DFT results

## monoclinic MoVHf6Si4 (space group C2/m)
r²SCAN results
highest phonon frequency at q = 0 for the cell used in the calculation: 362.7 1/cm
energy relative to the composition-weighted average of Hf3MoSi2 and Hf3VSi2 in their Cmmm forms: 2.983 meV/atom